{"compound": "SrAs", "space_group": "P-62m", "method": "r2SCAN meta-GGA", "bulk modulus B_0 [GPa]": 43}
{"compound": "CsRb5BaBi4Zr4O18", "space_group": "P2/m", "method": "r2SCAN meta-GGA", "bulk modulus B_0 [GPa]": 60}
{"compound": "orthorhombic BaIrIn₄", "space_group": "No. 51", "method": "r2SCAN meta-GGA", "bulk modulus B_0 [GPa]": 55}
{"compound": "tetragonal BiInO₄", "space_group": "No. 113", "method": "r2SCAN meta-GGA", "bulk modulus B_0 [GPa]": 155}
{"compound": "orthorhombic W₂MoS₆", "space_group": "No. 63", "method": "r2SCAN+D4", "bulk modulus B_0 [GPa]": 57}
{"compound": "tetragonal Sr₂Gd₅As₃Te₄", "space_group": "No. 139", "method": "r2SCAN meta-GGA", "bulk modulus B_0 [GPa]": 54}
{"compound": "tetragonal CsRhPtGe₂", "space_group": "No. 119", "method": "r2SCAN meta-GGA", "bulk modulus B_0 [GPa]": 44}
{"compound": "MgNiAs", "space_group": "Pnma", "method": "r2SCAN+rVV10", "bulk modulus B_0 [GPa]": 113}
{"compound": "monoclinic Li₅Au₆Al", "space_group": "No. 10", "method": "r2SCAN meta-GGA", "bulk modulus B_0 [GPa]": 74}
{"compound": "tetragonal Na₃NbO₄", "space_group": "No. 91", "method": "r2SCAN meta-GGA", "bulk modulus B_0 [GPa]": 77}
{"compound": "monoclinic AuP₅O₁₃", "space_group": "No. 4", "method": "r2SCAN+rVV10", "bulk modulus B_0 [GPa]": 47}
{"compound": "K5In(CN2)3", "space_group": "P1", "method": "r2SCAN+rVV10", "bulk modulus B_0 [GPa]": 33}
{"compound": "trigonal SrCuZnGaS₄", "space_group": "No. 144", "method": "r2SCAN meta-GGA", "bulk modulus B_0 [GPa]": 63}
{"compound": "Sm2Zr2O5S2", "space_group": "I4/mmm", "method": "r2SCAN meta-GGA", "bulk modulus B_0 [GPa]": 137}
{"compound": "monoclinic RbY₃HfZrO₉", "space_group": "No. 11", "method": "DFT (PBEsol)", "bulk modulus B_0 [GPa]": 127}
{"compound": "monoclinic TaMoO₅", "space_group": "No. 12", "method": "r2SCAN+U", "bulk modulus B_0 [GPa]": 161}
{"compound": "trigonal K₂Pt₂In", "space_group": "No. 164", "method": "r2SCAN+rVV10", "bulk modulus B_0 [GPa]": 26}
{"compound": "cubic ScZr₃Ru₄Te₄", "space_group": "No. 215", "method": "r2SCAN meta-GGA", "bulk modulus B_0 [GPa]": 143}
{"compound": "hexagonal TmNb₃MoS₈", "space_group": "No. 194", "method": "r2SCAN meta-GGA", "bulk modulus B_0 [GPa]": 83}
{"compound": "orthorhombic LiTaO₃", "space_group": "No. 62", "method": "r2SCAN meta-GGA", "bulk modulus B_0 [GPa]": 88, "experiment": "LiTaO3 (trigonal, R3c): bulk modulus = 126.36 GPa (298 K, Hill average of measured adiabatic single-crystal elastic constants)"}
{"compound": "trigonal Y₂O₂(CN₂)", "space_group": "No. 164", "method": "r2SCAN+rVV10", "bulk modulus B_0 [GPa]": 133}
{"compound": "orthorhombic ZnBe₃Se₃S", "space_group": "No. 31", "method": "r2SCAN meta-GGA", "bulk modulus B_0 [GPa]": 79}
{"compound": "Zr5Ni2Pt3In3Sb2", "space_group": "C2", "method": "r2SCAN meta-GGA", "bulk modulus B_0 [GPa]": 133}
{"compound": "monoclinic TiO₂", "space_group": "No. 12", "method": "r2SCAN meta-GGA", "bulk modulus B_0 [GPa]": 173, "experiment": "TiO2 (tetragonal): bulk modulus = 210.6 GPa (single crystal, 293 K, Reuss value from single-crystal elastic constants)"}